Formula, Symmetry, System, Method, Remark, Result
wurtzite aluminum nitride, "P63mc, hexagonal", "Co on the Al site (Co_Al), in its lowest form at each charge", DD-r²SCAN, not checked against measurements, "relaxation volume (charge 0) 1.9 Å³; slope of the formation energy with tensile biaxial strain in the (001) plane (charge 0) -42 meV/%; slope of the formation energy with tensile strain under uniaxial stress along [100] (charge 0, minimum over orientations) -19 meV/%; slope of the formation energy with tensile strain under uniaxial stress along [100] (charge 0, maximum over orientations) -7 meV/%"
the reaction CH3C(CH)CHC(CH)CH3* → CH3C(C)CHC(CH)CH3* + H* on Ru(10-15), -, -, r²SCAN+rVV10//rev-vdW-DF2, not checked against measurements, reaction energy (each species adsorbed separately) -0.95 eV